compound, space group, method, result
SrLaRu2Ge2, P4mm, r2SCAN, a-axis plasma energy 2.5 eV; ω_p (E ∥ c) 2.7 eV
Sc6InS4, Cmcm, r2SCAN, ħω_p 2.2 eV; ⟨v_F²⟩^(1/2) 0.26 ×10⁶ m/s; N_↑(E_F) + N_↓(E_F) 0.51 per eV per atom; λ_e-ph 0.38; λ_tr 0.41; energy below which phonons contribute 50% of the transport coupling constant λ_tr 19 meV
Nb5Sb4, I4/m, r2SCAN, ħω_p 2.8 eV; ⟨v_F²⟩^(1/2) 0.35 ×10⁶ m/s; N_↑(E_F) + N_↓(E_F) 0.51 per eV per atom; λ_e-ph 0.37; λ_tr 0.37; energy below which phonons contribute 50% of the transport coupling constant λ_tr 16 meV
Sc3Ru2Zn, P4/mmm, r2SCAN, ħω_p 5.8 eV; ⟨v_F²⟩^(1/2) 0.59 ×10⁶ m/s; N_↑(E_F) + N_↓(E_F) 0.62 per eV per atom; λ_e-ph 0.35; λ_tr 0.35; energy below which phonons contribute 50% of the transport coupling constant λ_tr 15 meV
Cu3Ag, Pmma, r2SCAN, ħω_p 8.7 eV; ⟨v_F²⟩^(1/2) 1.16 ×10⁶ m/s; logarithmic moment ω_ln of the Eliashberg function 15 meV; root-mean-square phonon energy ħω_2 weighted by electron–phonon coupling 18 meV; product λ⟨ω²⟩ of electron-phonon coupling strength and mean-square phonon energy 47 meV²; phonon energy ħω where cumulative λ(ω) reaches λ/2 16 meV
scandium monotelluride, P6_3/mmc, PBEsol+SOC, ħω_p 2.2 eV; ⟨v_F²⟩^(1/2) 0.28 ×10⁶ m/s; N_↑(E_F) + N_↓(E_F) 0.58 per eV per atom; λ_e-ph 0.29; λ_tr 0.33; energy below which phonons contribute 50% of the transport coupling constant λ_tr 16 meV
Co3Al9Si, P6_3/mmc, r2SCAN, ħω_p 3.6 eV; ⟨v_F²⟩^(1/2) 0.53 ×10⁶ m/s; N_↑(E_F) + N_↓(E_F) 0.23 per eV per atom; λ_e-ph 0.21; λ_tr 0.20; energy below which phonons contribute 50% of the transport coupling constant λ_tr 30 meV
SrCaN, C2/m, r2SCAN, ħω_p 2.7 eV; ⟨v_F²⟩^(1/2) 0.51 ×10⁶ m/s; N_↑(E_F) + N_↓(E_F) 0.28 per eV per atom; λ_e-ph 0.09; λ_tr 0.06; energy below which phonons contribute 50% of the transport coupling constant λ_tr 23 meV
C14 MgIr2, -, r2SCAN, ħω_p 4.6 eV; ⟨v_F²⟩^(1/2) 0.41 ×10⁶ m/s; N_↑(E_F) + N_↓(E_F) 0.77 per eV per atom; λ_e-ph 0.65; λ_tr 0.71; energy below which phonons contribute 50% of the transport coupling constant λ_tr 13 meV
HfAl4C4, P-3m1, r2SCAN, ħω_p 1.7 eV; ⟨v_F²⟩^(1/2) 0.39 ×10⁶ m/s; logarithmic moment ω_ln of the Eliashberg function 33 meV; root-mean-square phonon energy ħω_2 weighted by electron–phonon coupling 47 meV; product λ⟨ω²⟩ of electron-phonon coupling strength and mean-square phonon energy 580 meV²; phonon energy ħω where cumulative λ(ω) reaches λ/2 43 meV
ScNi4Sn, F-43m, r2SCAN, ħω_p 3.0 eV; ⟨v_F²⟩^(1/2) 0.27 ×10⁶ m/s; N_↑(E_F) + N_↓(E_F) 0.60 per eV per atom; λ_e-ph 0.38; λ_tr 0.38; energy below which phonons contribute 50% of the transport coupling constant λ_tr 12 meV
ErCoC2, Amm2, r2SCAN, a-axis plasma energy 2.5 eV; plasma frequency along the b axis 2.0 eV; ω_p (E ∥ c) 2.1 eV